Simulation summary

- O5SSn (space group C2/c): MACE-MPA-0 (machine-learned potential) ΔE_f -1.55 eV per atom
- D022 Pd3Ta, Sc_Pd (site 1 of 2), sublattice concentration 1/27: r2SCAN+SOC ΔE_sub 0.72 eV
- AgCNO (space group P21/m), Br_O, sublattice concentration 1/8: LDA (remark: doubtful: the moment doesn't fit the electron count, so bands are partly filled on this k-mesh) net spin magnetization integrated over the cell 0.807 Bohr magnetons, maximum site-projected spin moment 0.191 Bohr magnetons
- AgMgSe4Zn2 (space group I-42m): r2SCAN unit-cell parameter a 5.641 Å, cell parameter along the c axis 12.27 Å